Computed values

The band of the Si-N stretch of NH bonded to Hf and Si (one mode per cell) at the reacting site after the step N-H* + HfCl4 → N-HfCl3* + HCl on Si(100)-(2×1), with one NH2 and one H on each dimer, and every NH2 on the same side of the row (1.2 nm² cell) was studied in DFT-PBEsol (remark: the product may have lower forms), where its harm. freq. equals 816 cm-1. Within r²SCAN+rVV10, the band of the O-H stretch of weakly hydrogen-bonded OH bonded to Si (one mode per cell) at the reacting site after the step O-H* + GaMe3 → O-GaMe2* + CH4 on α-cristobalite SiO2(101) with a single-silanol density of 4.9 nm⁻² (1.6 nm² surface cell) (remark: such values missed their lab check in r2SCAN+rVV10; the product may have lower forms) is found to have a harm. freq. of 3636 cm-1 and a harmonic frequency with H replaced by D of 2649 cm-1.